Q: What does LAK on r2SCAN geometries give for an In atom (bonded to 5 O; to 4 O without the defect; 3.94 Å from the defect) at an O vacancy holding one H (charge -1; as H on metal; the missing O was bonded to 1 In and 2 Zn; nearest metals In at 1.7 Å, Zn at 1.8 Å, Zn at 1.9 Å, Zn at 2.5 Å and Zn at 3.2 Å) in amorphous InGaZnO4 of low density (5.24 g/cm³) (remark: such values missed their lab check, which had only other elements; a learned potential made the glass; metals trap two of the electrons, and in HSE06 such forms are almost never as stable as charge +1; the sign means little, as η is near 1)?
A: The C_Q (e²qQ/h) of ¹¹⁵In is -189 MHz.